| formula | symmetry | functional | result |
|---|---|---|---|
| tetragonal NiSn8Sr2 | P4/mmm, No. 123 | r2SCAN | real part of the dielectric function at 633 nm -23; imaginary part of the relative permittivity at 633 nm 23 |
| orthorhombic NiP2Sr3 | Pnma, No. 62 | r2SCAN+rVV10 | Ni 3d electron count per atom (filled states) 9.1; nickel 3d band centre (filled states only, valence band top at zero) -1.42 eV; P 3p electron count per atom (filled states) 4.7; phosphorus 3p band centre (filled states only, valence band top at zero) -2.72 eV |